Co4N (space group Pm-3m), at 8 GPa / r2SCAN meta-GGA / volume per atom 9.9 Å^3/atom
TaTiNbMo3 (space group Cm, #8) / PET-MAD-S 1.6 (machine-learned potential) / total-energy difference E − E(ordered P2/m) -1.422 meV per atom
GeSi5 (space group P-3m1, #164), +1% uniaxial strain along [0001] / CHGNet 0.3.0 (machine-learned potential) / min. optical phonon freq. at Γ (imag. as negative) 41.96 cm⁻¹
Ca2TeF2 (space group P-3m1, #164), -0.5% biaxial strain in the (11-20) plane / r2SCAN meta-GGA (remark: doubtful) / reciprocal of the direction-averaged inverse hole effective mass 0.641 m0
RuCoCu2Al2 (space group Fmm2) / PET-OMat-S (machine-learned potential) (remark: doubtful: it relaxed to a cell whose proportions differ from the given one's by over 8%) / min. optical phonon freq. at Γ (imag. as negative) -63.45 cm⁻¹
Ti2NbCo6Ni3 (space group R3m), +0.5% biaxial strain in the (11-20) plane / DFT (PBEsol) / DOS within ~0.4 eV of EF 1.138 states/eV per atom / strain energy Es 0.795 meV per atom / ⟨σ∥⟩ (tension positive) 2.175 GPa
Rh4CuAl5 (space group P4/mmm, #123), +2.4% biaxial strain in the (001) plane / r2SCAN meta-GGA / volume per atom 13.5 Å^3/atom
Ti3Ga3Al2 (space group Pmmm, #47) / HSEsol / DOS within ~0.2 eV of EF 0.384 states/eV per atom / Hill-averaged shear modulus GH 89.17 GPa / isotropic Young's modulus in the Voigt–Reuss–Hill (VRH) scheme 216.6 GPa / Poisson's ratio (Voigt–Reuss–Hill average) 0.215 / longitudinal sound velocity vl (polycrystalline) 6.647 km/s / vt (polycrystal) 4.007 km/s
SrMg2Ir4Si4 (space group I-42m), at 5 GPa / r2SCAN meta-GGA / a 6.905 Å / c 8.009 Å / ρ 8.850 g/cm³ / mean NN distance 2.434 Å / shortest Mg nearest-neighbour distance 2.792 Å / maximum distance from Mg to its first-shell neighbors 2.903 Å
InGa3Al3As7 (space group R3m, #160), -2.25% biaxial strain in the (0001) plane, other dimensions held / r2SCAN+D4 / effective mass of electrons 0.10 m0
hexagonal close-packed Lu, +1.5% uniaxial strain along [11-20] / HSE06 hybrid DFT / theoretical band gap 0.00 eV; vs measured: unstrained Lu (P63/mmc): band gap = 0 eV (a metal, no gap)
anti-ThCr2Si2-type Er2BiO2, at 2.5 GPa / OFR2 / DOS within ~0.2 eV of EF 2.017 states/eV per atom / spin polarization near the Fermi level -94.08 % / maximum local spin moment 2.718 Bohr magnetons
LiZrRhSn (space group F-43m, #216) / r2SCAN meta-GGA / Hill-averaged shear modulus GH 70.39 GPa / isotropic Young's modulus in the Voigt–Reuss–Hill (VRH) scheme 179.7 GPa / elastic modulus C11 196.9 GPa / elastic modulus C12 102.5 GPa / elastic modulus C44 92.05 GPa
Ta4InGa (space group C2/m) / BLYP (remark: doubtful: the average over energy may be far from the value at the Fermi level itself, and can even change the other way) / DOS within ~0.2 eV of EF 0.821 states/eV per atom
K2Zn2STeSe (space group Cm, #8) / MACE-MPA-0 (machine-learned potential) (remark: without LO-TO splitting) / maximum zone-center phonon frequency (no LO-TO splitting) 300 cm⁻¹
MnFe4Pt2Ni (space group P2/m, #10), Pmmm order / r2SCAN meta-GGA / a 3.742 Å / cell length b 7.391 Å / c 3.808 Å / ρ 11.46 g/cm³ / mean NN distance 2.597 Å